When Ru2AuAl3 in Cmmm is calculated with r²SCAN, the Re ε_r at 633 nm wavelength is 4.5 and the ε″(633 nm) is 20.

We ran r²SCAN on orthorhombic Mg2Y3Zr2 in Cmmm and found that its Re ε_r at 633 nm wavelength is -3.9 and its ε″(633 nm) is 19.

When orthorhombic Al3AuHf2 in Fmmm is calculated with r²SCAN, the Re ε_r at 633 nm wavelength is 5.9 and the ε″(633 nm) is 21.

We ran r²SCAN on tetragonal Ca3YZn4 in P4/mmm and found that its Re ε_r at 633 nm wavelength is -3.8 and its ε″(633 nm) is 9.3.

We ran r²SCAN on tetragonal CRuSc2Zn in P4/mmm and found that its Re ε_r at 633 nm wavelength is 1.1 and its ε″(633 nm) is 20.

We ran r2SCAN+U on cubic Cu3Ni4O12Y in Im-3 and found that its Re ε_r at 633 nm wavelength is 2.6 and its ε″(633 nm) is 7.2.

We ran r²SCAN on tetragonal Pd12Sb3Ti in P4/mmm and found that its Re ε_r at 633 nm wavelength is -3.8 and its ε″(633 nm) is 35.

When Y6P5S in C2/m is calculated with r²SCAN, the Re ε_r at 633 nm wavelength is 10 and the ε″(633 nm) is 7.1.

We ran r²SCAN on Y2PdPt in P4/mmm and found that its Re ε_r at 633 nm wavelength is -4.4 and its ε″(633 nm) is 8.5.

When LaRh6Ga12 in R-3m is calculated with r²SCAN, the Re ε_r at 633 nm wavelength is 2.4 and the ε″(633 nm) is 18.

We ran r²SCAN on Ca2Pd4Ge3Bi in P-4m2 and found that its Re ε_r at 633 nm wavelength is -9.9 and its ε″(633 nm) is 11.

We ran r²SCAN on hexagonal AgAl3Ca2 in P63/mmc and found that its Re ε_r at 633 nm wavelength is -1.8 and its ε″(633 nm) is 16.

We ran r2SCAN+rVV10 on Rb3SnSb3 in Cm and found that its Re ε_r at 633 nm wavelength is 12 and its ε″(633 nm) is 5.7.

We ran r²SCAN on Ni2PtCu in Cmmm and found that its Re ε_r at 633 nm wavelength is -12 and its ε″(633 nm) is 19.

When monoclinic Pd2SnY in P21/m is calculated with r²SCAN, the Re ε_r at 633 nm wavelength is -5.4 and the ε″(633 nm) is 11.

When tetragonal CuPt6Y in P4/mmm is calculated with r²SCAN, the Re ε_r at 633 nm wavelength is -2.9 and the ε″(633 nm) is 22.